DFT results

According to r2SCAN+rVV10//rev-vdW-DF2, the reaction cyclo[CH(SiH2)CHCHCHCH]* → cyclo[CH(SiH)CHCHCHCH]* + H* on Si/Ti-terminated C54-TiSi2(131) (axes a < b < c) (remark: the same calculation in rev-vdW-DF2 missed its lab check; an adsorbate has partly split) has an activation energy (E_a) relative to the adsorbed reactant state of 0.52 eV. According to rev-vdW-DF2//r2SCAN+rVV10, the removal of one surface atom as Ru(g) on N-adsorbed Ru(10-10) (θ = 17.4 N/nm², initially adsorbate-free surface) (0.92 nm^2 surface supercell) (remark: not checked against measurements; a rebuilt layer, which a real surface needn't reach; an upper bound; r2SCAN+rVV10's magnetism here may be an artefact) has a ΔE_rem (minimum over sites found, any ligands supplied by the surface) of 8.05 eV.